{"compound": "CoNiSi4", "space_group": "R-3m", "system": "+2% biaxial strain in the (0001) plane", "method": "GFN1-xTB (tight binding)", "energy relative to the unstrained cell [meV/atom]": 7.086, "mean in-plane stress, positive in tension [GPa]": 3.803}
{"compound": "PtNi3Si4", "space_group": "R3, rhombohedral", "system": "-1.5% biaxial strain parallel to (0001)", "method": "PET-OMat-S (machine-learned potential)", "energy relative to the unstrained cell [meV/atom]": 3.292, "mean in-plane stress, positive in tension [GPa]": -2.693}